First-principles data

With GGA-PBEsol, we obtain for Zr2IrRu3 (R-3m) (cell parameters taken from Zr2IrCo3) an electronic density of states near the Fermi level (within about 0.2 eV) of 0.946 states/eV per atom.
With r2SCAN-L, we obtain for MgLa2NiIn (P4/mmm) an electronic density of states near the Fermi level (within about 0.2 eV) of 0.848 states/eV per atom.
With DFT-LDA, we obtain for Ba3Ga2Ge2 (Immm) (ε_biax = +2.4% in the (001) plane, all other strains zero) an electronic density of states near the Fermi level (within about 0.2 eV) of 0.346 states/eV per atom.
With PBEsol+SOC, we obtain for DyAgCu4 (F-43m) an electronic density of states near the Fermi level (within about 0.2 eV) of 1.506 states/eV per atom, a maximum spin magnetic moment on a single atom of 4.605 μ_B and a maximum on-site orbital magnetic moment (absolute value) of 2.961 μ_B.
With GGA-PBEsol, we obtain for Ti3Co2NiSi3 (Cm) ((001) plane strained biaxially by -0.75%) an electronic density of states near the Fermi level (within about 0.2 eV) of 0.544 states/eV per atom, a ΔE vs. the undeformed cell of 1.125 meV atom⁻¹ and a mean in-plane stress σ_∥ (positive = tensile) of -1.732 GPa.
With vdW-DF-cx, we obtain for VPtS2Te2 (P2/m) (cell parameters taken from NbPtS2Te2) an electronic density of states near the Fermi level (within about 0.2 eV) of 0.706 states/eV per atom, an electron spin polarization in an energy window around E_F of 41.43 % and a maximum spin magnetic moment on a single atom of 1.267 μ_B.
Calculations on TiCo5 (F-43m) with r²SCAN (remark: doubtful) yield an electronic density of states near the Fermi level (within about 0.2 eV) of 1.008 states/eV per atom, an electron spin polarization in an energy window around E_F of -57.09 %, a maximum spin magnetic moment on a single atom of 1.886 μ_B and an orbital magnetic moment of the most magnetic element of 0.068 μ_B.
Calculations on CrB-type MnB with optB88-vdW yield an electronic density of states near the Fermi level (within about 0.2 eV) of 0.648 states/eV per atom, an average band velocity magnitude at E_F of 2.574 10⁵ m/s, an electron spin polarization in an energy window around E_F of 17.81 % and a maximum spin magnetic moment on a single atom of 1.678 μ_B.
Calculations on IrGa (Pnma) with GGA-PBEsol yield an electronic density of states near the Fermi level (within about 0.2 eV) of 0.482 states/eV per atom.
With GGA-PBEsol, we obtain for MnAg5 (Cmmm) an electronic density of states near the Fermi level (within about 0.2 eV) of 0.394 states/eV per atom, an electron spin polarization in an energy window around E_F of -27.20 %, a Hill-averaged shear modulus G_H of 36.72 GPa, a Young's modulus (Voigt–Reuss–Hill average) of 99.69 GPa, a maximum spin magnetic moment on a single atom of 4.133 μ_B and a Hill-averaged Poisson ratio of 0.358.
With WC, we obtain for NiAs-type NbS (P6_3/mmc) (under uniaxial strain of -1.5% in the [1-100] direction) an electronic density of states near the Fermi level (within about 0.2 eV) of 0.665 states/eV per atom and an average band velocity magnitude at E_F of 5.168 10⁵ m/s.
Calculations on WAl5 (R32) ((10-10) plane strained biaxially by -2%) with HSE yield an electronic density of states near the Fermi level (within about 0.2 eV) of 0.226 states/eV per atom, a ΔE vs. the undeformed cell of 11.00 meV atom⁻¹ and a mean in-plane stress σ_∥ (positive = tensile) of -5.717 GPa.